Calculated properties

formation of SiH3* and H* from SiH4* on the Ni/Si-terminated NiSi(111) slab with PF3 preadsorbed at a surface density of 2.6 nm⁻², supercell area of 1.16 nm² by harmonic transition-state theory on rev-vdW-DF2 (remark: this method missed its lab check on clean surfaces' barriers) → decadic logarithm of the forward rate coefficient in s⁻¹ at 200 °C 9.3, decadic logarithm of the forward rate coefficient in s⁻¹ at 300 °C 9.7, decadic logarithm of the forward rate coefficient in s⁻¹ at 400 °C 10.0, log10 k_b (s⁻¹ per site, unit coverages) at 300 °C -0.7, base-10 logarithm of the reaction probability per incident gas molecule at 300 °C, if not blocked by the layer -2.4
amorphous In-Ga-Zn-O (In:Ga:Zn = 2:3:1), In atom (neighbours O at 2.09, 2.10, 2.10 and 2.25 Å; nearest metal Ga at 3.21 Å; 2.03 Å from the defect) with the most spin in its sphere at an O vacancy with one H 3.3 Å away (charge 0; as H on metal; the missing O was bonded to 2 In, 1 Ga and 1 Zn; the metals nearest to the vacant site are In at 1.9 Å, In at 2.0 Å, In at 2.6 Å, In at 2.8 Å and Ga at 3.4 Å) by r2SCAN (remark: a learned potential made the glass; this form is never the stable one in HSE06) → s contribution to the local spin moment in the PAW sphere 0.064 electrons, p-orbital spin population in the atom's PAW sphere 0.036 electrons, d-orbital spin population in the atom's PAW sphere 0.014 electrons